Simulation summary

Al(C₂H₅)₂ on the mixed aluminum/scandium-terminated Al₃Sc (111) surface
functional: rev-vdW-DF2
remark: this method missed its lab check
formation energy (against Al(s), CH4(g) and H2(g)): 1.71 eV